DFT results

Formula  Case  Theory  Remark  Nearest Cu neighbor distance of the F solute [angstrom]  Nearest N neighbor distance of the F solute [angstrom]  q_Bader of the F solute [e]  Voronoi polyhedral volume of the F solute atom [Å3]
F at the Cu/TiN coincidence phase boundary with (111) planes facing each other and N-terminated TiN  energetically preferred site, 0.66 nm² of interface per solute atom, 4:3 surface cells matched at 30°, mismatch strain of -2.4% and -2.4% taken up by TiN  r2SCAN meta-GGA  an idealized interface, with no sites tried inside the TiN  2.09  2.70  -0.75  11.1